Task: estimate the revTPSS result for Ca3Cr2Si3O12 in Ia-3d.
Answer: spin moment of chromium 2.39 μB

Q: What does PBE+D3 give for Cr2GaC in P63/mmc?
A: The spin moment of chromium is 0.51 μB.

Q: What does MS2 give for W5Si3-type Cr5Si3?
A: The spin moment of chromium is 1.95 μB and the spin moment of silicon is 0.02 μB.

Task: estimate the AM05 result for A15 Cr3Si.
Answer: spin moment of chromium 0.00 μB

Experimentally, CrPt3 (Pm-3m) has an ordered moment of 2.22 μB (for Cr, 300 K, ordered alloy) and an ordered moment of 0.27 μB (Cu3Au type, for Pt, ordered state).
Q: What does HSE06+D3 give for L12 CrPt3 in Pm-3m?
A: The spin moment of chromium is 3.28 μB and the spin moment of platinum is 0.16 μB.

Task: estimate the r2SCAN0 result for CrSi in P213.
Answer: spin moment of chromium 3.23 μB

When CrF3 (R-3c) is measured, the ordered moment is 3 μB (for Cr, 4.2 K).
Q: What does MS2 give for CrF3 in R-3c?
A: The spin moment of chromium is 2.35 μB.

Q: What does PBE0 give for kalininite (ZnCr2S4)?
A: The spin moment of chromium is 2.83 μB.